Within DFT (r2SCAN), AlGa₂GeOsTc (space group C2) is found to have a modulus of rigidity of 113 GPa and a modulus of elasticity of 284 GPa.